Calculated properties

ordered Ga0.2In0.8As0.2P0.2Sb0.6 (space group Pm); r2SCAN; density 5.415 g/cm3; average nearest-neighbor distance ⟨d_NN⟩ 2.641 Å; unit-cell parameter a 7.630 Å; lattice parameter b 4.442 Å; unit-cell edge length c 18.27 Å; lattice angle β of the conventional cell 97.82 degrees
K2HgTe2 (010) surface (space group C2/m), 7.0 Å film; SG4; calculated smallest direct gap 1.898 eV
Co2AgCu4 (space group R3m), Fe substituting for Co (site 1 of 2), 12.5% Fe; r2SCAN; unit-cell parameter a 2.580 Å; unit-cell edge length c 44.87 Å; mean dopant–neighbour distance over the 12 closest atoms 2.567 Å; relative change in volume per atom 0.271 %
Li2MgRuO4 (space group P2/m), neutral Mg_Li (site 1 of 2), 32-atom cell, from the pure elements; PET-OMat-S (machine-learned potential); energy of formation -0.90 eV
Ge3Sb2Se2Te4 (space group Cm), neutral Se_Sb (site 2 of 2), 33-atom cell, from the pure elements; optB88-vdW (remark: doubtful: it includes the strain energy of another functional's geometry); energy of formation 0.66 eV
NiAs-type aluminium phosphide, Ni_Al, 1 in 18; r2SCAN; density of states N(E) averaged over approximately E_F ± 0.4 eV 0.182 states/eV per atom
rock-salt thorium mononitride (001) surface (space group Fm-3m), 15.4 Å film; HISS; density of states N(E) averaged over approximately E_F ± 0.2 eV 0.351 states/eV per atom
η2-AlCu; revTPSS; density of states N(E) averaged over approximately E_F ± 0.4 eV 0.208 states/eV per atom
TaCo6Si6 (10-11) surface (space group P6/mmm), 3.6 Å film; PET-OMat-S (machine-learned potential); surface formation energy 1.84 J m⁻²
Sc2CoSi2 (space group P4/mbm); PBEsol; ΔH_f -0.82 eV per atom
Sr4Sb2N, (100)-cut slab, about 10 Å thick (on the ordered crystal's own axes), with As for the outermost Sb; PBEsol; workfunction 3.25 eV
MgTaIr2 (110) surface (space group P4/mmm), 8.5 Å film; r²SCAN+rVV10; workfunction 4.79 eV
Fe3Ir (space group P4/mmm), neutral Ir_Fe (next to 4 Fe and 4 Ir), 32-atom cell; MVS; density of states N(E) averaged over approximately E_F ± 0.4 eV 0.428 states/eV per atom; spin polarization near the Fermi level -39.20 %; total magnetization of the cell 75.95 μ_B; largest local spin magnetic moment μ_spin 3.062 μ_B
Sc2S2Te (010) surface (space group Immm), 10.1 Å film; HSE06; average nearest-neighbor distance ⟨d_NN⟩ 2.568 Å; separation of the film's two opposite outermost atomic planes 8.764 Å; shortest interatomic distance d_min 2.448 Å
Hf2Ni12P7 (space group P-6), W_Hf (18-fold site), 1 in 4; HSE06; density of states N(E) averaged over approximately E_F ± 0.4 eV 0.237 states/eV per atom
Sc6CrTe2 (space group P-62m), I_Te, 1 in 6; HSE06; density of states N(E) averaged over approximately E_F ± 0.4 eV 0.554 states/eV per atom
ordered NbWS0.5Te3.5 (space group P3m1), Sb_S, 1 in 4; vdW-DF2; density of states N(E) averaged over approximately E_F ± 0.4 eV 0.536 states/eV per atom
Sc2IrBiO8 (space group Cmmm), neutral Bi_Sc, 24-atom cell; HSE06 (remark: not the ground state; doubtful: the moment doesn't fit the electron count, so bands are partly filled on this k-mesh); calculated widest band gap in the vicinity of the Fermi level 0.490 eV; calculated gap between the highest occupied and lowest unoccupied levels 0.000 eV; total magnetization of the cell 3 μ_B; largest local spin magnetic moment μ_spin 1.201 μ_B
Co3C2Se2O10 (space group C2/m), Ir_Co (site 1 of 2), 1 in 6; HSE06; calculated widest band gap in the vicinity of the Fermi level 1.820 eV; calculated gap between the highest occupied and lowest unoccupied levels 0.557 eV; total magnetization of the cell 14 μ_B; largest local spin magnetic moment μ_spin 2.715 μ_B
ScCrO3 (scandium chromite) (space group Pnma); r2SCAN (remark: not the ground state); ΔH_f -3.13 eV per atom
BeCdGe2As4 (space group I-4), neutral Li_i, 32-atom cell, from the pure elements; PET-OMat-S (machine-learned potential); energy of formation -0.39 eV
PtCu5 (space group P2/m); PET-OMAD-S (machine-learned potential) (remark: without LO-TO splitting); maximum zone-center phonon frequency (no LO-TO splitting) 260 cm^-1
BaTiF6 (space group R-3m), (11-20) surface, 3.7 Å film; vdW-DF-cx; E_vac − E_CBM 3.69 eV
ordered In0.6Ga0.4As0.8Sb0.2 (11-20) surface (space group R3m), 8.5 Å film; LDA; E_vac − E_CBM 4.25 eV